Formula & System & Functional & Remark & Result \\
\hline
Si vacancy near the interface of SiO₂ on the (0001) and (000-1) faces of 4H-SiC & 5.8 Å inside 4H-SiC from interface 1, where its Si face (0001) meets SiO₂, site bonded to 4 C & HSE06 & one site in one model; one charge is only metastable; this method missed its lab check; includes rebonding & E_vert(-3 → -2) − EV in 4H-SiC 2.52 eV; reorganisation energy released in charge state -2 after vertical charge transition from -3 0.62 eV; ΔQ (-2/-3) 5.7 amu^½ Å \\
gallium(III) phosphide & vacancy on the Ga sublattice (V_Ga), lowest-energy structure taken separately for each charge & r2SCAN & not checked against measurements & charge-state -3 relaxation volume, Fermi level pinned to the valence band edge -11.6 Å³; relaxation volume for q = -3, EF at the CBM -2.4 Å³; rate of change of the formation energy with equibiaxial tensile strain in (001), charge -3, Fermi level at the top of the valence band 73 meV/%; slope of defect formation energy vs. tensile strain, uniaxial stress along [110], charge -3, Fermi level at the valence band edge 36 meV/% \\